First-principles data

When RaSr2CoO5 (I4/mcm) is calculated with r²SCAN+U, the ρ is 6.31 g/cm³ and the energy of formation including the spin-orbit interaction is -2.413 eV/atom.
We ran r²SCAN+rVV10 on C26H34Br2N2 (#2) and found that its shear modulus is 4.7 GPa, its modulus of elasticity is 12.4 GPa, its Poisson's ratio ν is 0.31, its ρ is 1.55 g/cm³, its incompressibility K is 10.3 GPa and its universal anisotropy index A^U is 2.3.
When Ge1 Sn3 (#115) is calculated with r2SCAN, the spectral reflectance R(λ) at 450 nm is 47 %, the spectral reflectance R(λ) at 550 nm is 42 %, the spectral reflectance R(λ) at 633 nm is 42 % and the spectral reflectance R(λ) at 650 nm is 43 %.
When Cu1 La1 S3 Sn1 (#11) is calculated with r2SCAN, the m*h,b is 0.63 m0 and the hole eff. mass (a direction) is 28 m0.